Calculated properties

compound  system  functional  remark  result
a-SiO2 (4.1 Si-CH3/nm²)  C atom (in C2H4O2; bonded to 3 H and C) of reacted acetic acid (turned into C3H7O2 (with CH3 from the slab, on Si)), coverage 0.69 per nm²  HSE06 ΔSCF on r2SCAN+rVV10 geometries  not checked against measurements; one small patch, and a learned potential made the glass; other products may be lower  C 1s core-level shift with respect to C bound to 3 H and another C in gaseous AcOH -2.01 eV
reaction SiH(NH2)3 + H2O2 → Si(OH)(NH2)3 + H2O in aqueous solution  undissociated molecules at 1 mol/L in pure water, no explicit solvent  ωB97M-V/C-PCM//B3LYP-D4  checked against only a few measurements  reaction free energy at 25 °C -443.3 kJ mol⁻¹
gas-phase reaction AlMeCl2 + HF → AlMeFCl + HCl  -  r2SCAN-D4//PBE0-D3(BJ)  not checked against measurements; the saddle lies below the separated products; the reactants first form a complex; the barrier from the reactants' complex may be much higher  enthalpy of activation, ΔH‡, at T = 298 K for a single step, with separated reactants as the zero of enthalpy -54.2 kJ mol⁻¹
Al-terminated Al3Ti(110) with O at the transition state for inward diffusion  the most weakly bound atom of an adsorbed layer of 5.7 O atoms/nm² (4 per cell), with the others left on the surface, between its most stable site on the surface and that up to 2.15 Å deep  rev-vdW-DF2  the saddle leads to a state with another adatom moved  signed vertical distance of O above the clean slab's top atoms 0.24 angstrom; d_min(O–Al) 1.81 angstrom; minimum separation between this O and the remaining O adatoms 2.54 angstrom; q_Bader(O) -1.70 e
Pca2₁ HfO2 with 6.25% Al on cation sites, compensated by vacancies on 1.56% of O sites  (001) film at 0% biaxial strain, one quasi-random Hf30Al2O63 cell, uniform polarization reversal with oxygen crossing the cation planes, through Pbcm  r2SCAN+rVV10  -  cell volume per cation at the saddle point 32.17 Å³; calculated VBM–CBM gap (at the transition state) 4.0 eV
gas-phase reaction AlCl2(NHiPr) → AlCl2(NH2) + propene  -  ωB97M(2)//PBE0-D3(BJ)  not checked against measurements  reaction enthalpy at 298 K 67.2 kJ mol⁻¹
surface reaction Ti(NH3)F_ads → TiF_ads + NH3_ads at the N/Ti-terminated (100) surface of TiN  -  harmonic transition-state theory on RPBE//rev-vdW-DF2  a lower minimum than the products' lies just after the saddle  log10 of the site-normalized backward rate constant in s⁻¹ at unit coverages, 300 °C 11.3
hydroxylated m-HfO2(001) at a bridging OH coverage of 7.6 nm⁻²  Hf atom (in Cl3Hf; bonded to 3 Cl, and to 3 O of the surface) of the adsorbed product of the step O-H* + HfCl4 → O-HfCl3* + HCl, coverage 0.95 per nm²  r2SCAN ΔSCF on r2SCAN+rVV10 geometries  its lab check passed, but had no case like this; the product may have lower forms; less sure for a transition metal in a compound  Hf 4f7/2 chemical shift referenced to the substrate's own Hf 4f7/2 line 0.55 eV; Hf 4f7/2 CLS in the initial-state approximation, relative to the substrate peak 0.35 eV; Hf 4f7/2 XPS shift due to final-state effects, measured from the substrate's own peak 0.20 eV
substitutional Al at the W site 3.1 Å below the Si-terminated (112) surface of tetragonal WSi2  -  r2SCAN+rVV10 on rescaled rev-vdW-DF2 geometries  the same calculation in rev-vdW-DF2 missed its lab check on pure metals  substitutional energy of Al at the W site (μ_Al and μ_W from the pure solids) 2.22 eV; energy of the impurity at this site relative to the same kind of site 5.1 Å deep (negative means more stable here) -0.24 eV
reaction H2O + Ge(OH)3(NHGeH3) → GeH3(NH2) + Ge(OH)4 in aqueous solution  undissociated molecules at 1 mol/L in pure water, no explicit solvent  ωB97M-V/C-PCM//B3LYP-D4  checked against only a few measurements  reaction free energy at 25 °C -17.0 kJ mol⁻¹
bare C54-TiSi2(001) slab  reaction Ru(tmm)(CO)3 → Ru(CO)3* + tmm* (Ru(tmm)(CO)3 = tricarbonyl(trimethylenemethane)ruthenium) at a full inhibitor layer of aniline (bound by aniline → C6H6N* + H*; 4.5 per nm²), 1.57 nm² cell, gas at 10 Pa  transition-state theory on optB88-vdW//r2SCAN+rVV10  not checked against measurements; from a constrained structure, not a true saddle; the final products' energy is unknown; the inhibitors move aside, over an unknown barrier; the slab has a lower form; with estimated vibrations  common logarithm of the net per-site reaction rate in s⁻¹ at 150 °C, competition from other reactions ignored -43.6; common logarithm of the net per-site reaction rate in s⁻¹ at 250 °C, competition from other reactions ignored -35.7; common logarithm of the net per-site reaction rate in s⁻¹ at 350 °C, competition from other reactions ignored -30.3
Pca2₁ HfO2 with 12.5% Sc on cation sites, compensated by vacancies on 3.12% of O sites  stress-free, one quasi-random Hf28Sc4O62 cell, lowest unconstrained path found for polarization reversal in 32 formula units  DFT-LDA  not checked against measurements  ferroelectric switching energy barrier 24.9 meV per formula unit